DFT results

We ran PBE on tetragonal PZT 50/50 in P4mm, tetragonal (+2% uniaxial strain along [100], other dimensions held) (remark: doubtful) and found that its conduction-band effective mass is 0.96 m_0.